Simulation summary

We ran GGA-PBEsol on a (110)-oriented slab of In1 Pd2 Zr1 (about 9 Å thick, with tin in place of the outermost indium) and found that its density of states within about 0.2 eV of the Fermi level is 0.759 states/eV per atom.

When the (001) surface of Ca2MnN3 [P-1] (17.3 Å film) is calculated with BEEF-vdW, the net moment is 0.16 μB/atom.